SCAN run on GePb3 [P-4m2] (remark: doubtful) finished: avg. Fermi velocity vF = 5.884 10⁵ m/s
DFT (LDA) run on SiAl2 [I4/mmm] (remark: doubtful) finished: avg. Fermi velocity vF = 12.31 10⁵ m/s
PBE+U+D3(BJ) run on rhombohedral CuAlO2 [R3m, #160] finished: avg. Fermi velocity vF = 1.414 10⁵ m/s
DFT-PBEsol run on Co2GaSn [P4/mmm], at 6 GPa finished: avg. Fermi velocity vF = 4.363 10⁵ m/s, highest spin moment of any atom = 0.694 μ_B
DFT-PBE run on rhombohedral CdMnO2 [R-3m, #166], biaxial ε∥ = +1.2%, (0001) plane finished: avg. Fermi velocity vF = 2.403 10⁵ m/s, highest spin moment of any atom = 4.312 μ_B, energy relative to the unstrained structure = 2.137 meV per atom, mean biaxial stress (tension positive) = 2.404 GPa
RPBE run on tetragonal InGaS2 [P4/mmm, #123] (remark: doubtful) finished: avg. Fermi velocity vF = 7.347 10⁵ m/s
DFT-PBE run on cubic Zr3Sc [Pm-3m, #221] finished: avg. Fermi velocity vF = 3.210 10⁵ m/s, G_VRH = 35.26 GPa, Hill Young's modulus EH = 92.40 GPa, C11 = 111.7 GPa, C12 = 65.89 GPa, C44 = 47.08 GPa
DFT-r2SCAN run on tetragonal SrInSi2 [P4/mmm, #123], 0.5 GPa (remark: doubtful) finished: avg. Fermi velocity vF = 7.869 10⁵ m/s
DFT-PBE run on NiAg [P63/mmc] finished: avg. Fermi velocity vF = 3.066 10⁵ m/s, highest spin moment of any atom = 0.319 μ_B
DFT-r2SCAN run on body-centered cubic Al (remark: doubtful) finished: avg. Fermi velocity vF = 16.64 10⁵ m/s
DFT-PBE run on trigonal PbSiBi2 [P3m1, #156] (remark: doubtful) finished: avg. Fermi velocity vF = 7.914 10⁵ m/s
DFT-PBE run on trigonal Ag2CuIn [P3m1, #156], 5 GPa (remark: doubtful) finished: avg. Fermi velocity vF = 8.920 10⁵ m/s
DFT (LDA) run on trigonal Ag2CuSn [P3m1, #156] finished: avg. Fermi velocity vF = 9.469 10⁵ m/s
revTPSS run on orthorhombic WAl [Cmmm, #65] (remark: doubtful) finished: avg. Fermi velocity vF = 6.963 10⁵ m/s
optB86b-vdW run on monoclinic ZrTiSi2 [P2/m, #10], at the lattice parameters of ZrTiGe2 (remark: doubtful) finished: avg. Fermi velocity vF = 2.995 10⁵ m/s
WC run on trigonal TiMoN2 [P-3m1, #164] finished: avg. Fermi velocity vF = 3.754 10⁵ m/s